Calculations on Si₂CSn [Fmm2, orthorhombic] with DFT-PBEsol (remark: without LO-TO splitting) yield a highest-frequency Γ mode without LO–TO splitting of 686 cm-1.

Calculations on Y₄CoPd [C2/c, monoclinic] with SevenNet-l3i5 (machine-learned potential) (remark: without LO-TO splitting) yield a highest-frequency Γ mode without LO–TO splitting of 171 cm-1.

Calculations on ZrTaCoSi₂ [I4̄m2, tetragonal] with DFT (r2SCAN) (remark: without LO-TO splitting) yield a highest-frequency Γ mode without LO–TO splitting of 512 cm-1.

Calculations on Pd₃Ni [I4/mmm, tetragonal] with MEAM (force field) (remark: without LO-TO splitting) yield a highest-frequency Γ mode without LO–TO splitting of 220 cm-1.

With DFT-PBEsol, we obtain for SrMnTeO₆ [P312, trigonal] (remark: without LO-TO splitting) a highest-frequency Γ mode without LO–TO splitting of 672 cm-1.

With PET-OMat-S (machine-learned potential), we obtain for MoPt₆Ni₅ [Immm, orthorhombic] (remark: without LO-TO splitting) a highest-frequency Γ mode without LO–TO splitting of 233 cm-1.

Calculations on BaMgBiH [P4/nmm, tetragonal] with DFT-PBEsol (remark: without LO-TO splitting) yield a highest-frequency Γ mode without LO–TO splitting of 739 cm-1.

With MACE-MPA-0 (machine-learned potential), we obtain for Sr₂RhGa [R3m, rhombohedral] (remark: without LO-TO splitting) a highest-frequency Γ mode without LO–TO splitting of 194 cm-1.

With DFT-PBEsol, we obtain for Sc₆AlN₇ [C2/m, monoclinic] (remark: without LO-TO splitting) a highest-frequency Γ mode without LO–TO splitting of 642 cm-1.

Calculations on CaPtCuGa₂ [I4̄m2, tetragonal] with DFT-PBEsol (remark: without LO-TO splitting) yield a highest-frequency Γ mode without LO–TO splitting of 226 cm-1.

Calculations on Ti₂RhC [R3̄m, rhombohedral] with SevenNet-0 (machine-learned potential) (remark: without LO-TO splitting) yield a highest-frequency Γ mode without LO–TO splitting of 566 cm-1.

Calculations on Li₆NCl₃ [P3̄m1, trigonal] with DFT-PBEsol (remark: without LO-TO splitting) yield a highest-frequency Γ mode without LO–TO splitting of 670 cm-1.

Calculations on Mn₅Fe₂Ni₃ [P4/mmm, tetragonal] with DFT (r2SCAN) (remark: doubtful: it relaxed to a cell whose proportions differ from the given one's by over 8%; without LO-TO splitting) yield a highest-frequency Γ mode without LO–TO splitting of 293 cm-1.

With SevenNet-l3i5 (machine-learned potential), we obtain for ordered AlP₀.₄Sb₀.₆ [I4̄m2, tetragonal] (remark: without LO-TO splitting) a highest-frequency Γ mode without LO–TO splitting of 367 cm-1.

With rVV10, we obtain for ordered Sn₀.₅Ge₀.₅Se₂ [C2/c, monoclinic] (remark: doubtful: it relaxed to a cell whose proportions differ from the given one's by over 8%; without LO-TO splitting) a highest-frequency Γ mode without LO–TO splitting of 239 cm-1.

Calculations on ordered In₀.₅Al₀.₅S [C2/m, monoclinic] with DFT-PBEsol (remark: without LO-TO splitting) yield a highest-frequency Γ mode without LO–TO splitting of 520 cm-1.

With MACE-MPA-0 (machine-learned potential), we obtain for VRuIrGa [F4̄3m, cubic] (remark: without LO-TO splitting) a highest-frequency Γ mode without LO–TO splitting of 224 cm-1.

Calculations on CaAs₂ [P2₁/m, monoclinic] with DFT-PBEsol (remark: without LO-TO splitting) yield a highest-frequency Γ mode without LO–TO splitting of 246 cm-1.

With DFT-PBEsol, we obtain for Na6AsBi [P-6m2] (remark: without LO-TO splitting) a highest-frequency Γ mode without LO–TO splitting of 206 cm-1.

Calculations on CaPdNiAl₅ [Imm2, orthorhombic] with DFT-PBEsol (remark: without LO-TO splitting) yield a highest-frequency Γ mode without LO–TO splitting of 430 cm-1.

Calculations on VMn₂Co [Fm3̄m, cubic] with DFT-PBEsol (remark: doubtful; without LO-TO splitting) yield a highest-frequency Γ mode without LO–TO splitting of 268 cm-1.

Calculations on ZnInPS [R3m, rhombohedral] with DFT-PBEsol (remark: without LO-TO splitting) yield a highest-frequency Γ mode without LO–TO splitting of 342 cm-1.

Calculations on Co₂NiAg [I4/mmm, tetragonal] with DFT-PBEsol (remark: without LO-TO splitting) yield a highest-frequency Γ mode without LO–TO splitting of 259 cm-1.

With rVV10, we obtain for Hf₃PtS₄Te₄ [P2/m, monoclinic] (remark: without LO-TO splitting) a highest-frequency Γ mode without LO–TO splitting of 338 cm-1.

With DFT-PBEsol, we obtain for BaPtAuBiSb [P21/m] (remark: without LO-TO splitting) a highest-frequency Γ mode without LO–TO splitting of 176 cm-1.

Calculations on Fe₇Ni₃ [C2/m, monoclinic] with EAM (force field) (remark: without LO-TO splitting) yield a highest-frequency Γ mode without LO–TO splitting of 288 cm-1.

With SevenNet-l3i5 (machine-learned potential), we obtain for Mn3Co [P4/mmm] (remark: doubtful: it relaxed to a cell whose proportions differ from the given one's by over 8%; without LO-TO splitting) a highest-frequency Γ mode without LO–TO splitting of 358 cm-1.

With DFT-PBEsol, we obtain for Ca2In2Bi3 [C2/m] (remark: without LO-TO splitting) a highest-frequency Γ mode without LO–TO splitting of 154 cm-1.

With PET-OMat-S (machine-learned potential), we obtain for BaSr2Ga2Si2 [Immm] (remark: without LO-TO splitting) a highest-frequency Γ mode without LO–TO splitting of 265 cm-1.

Calculations on Ag₉Cu [P4/mmm, tetragonal] with PET-OMAD-S (machine-learned potential) (remark: without LO-TO splitting) yield a highest-frequency Γ mode without LO–TO splitting of 200 cm-1.

Calculations on TaNb₂Mo₃ [Amm2, orthorhombic] with DFT-PBEsol (remark: without LO-TO splitting) yield a highest-frequency Γ mode without LO–TO splitting of 256 cm-1.

With MACE-MPA-0 (machine-learned potential), we obtain for Sr₃Co₂O₄Cl₂ [I4/mmm, tetragonal] (remark: without LO-TO splitting) a highest-frequency Γ mode without LO–TO splitting of 428 cm-1.